First-principles data

Task: estimate the r2SCAN-L result for orthorhombic PtNiW2 [#47].
Answer: calculated VBM–CBM gap 0.00 eV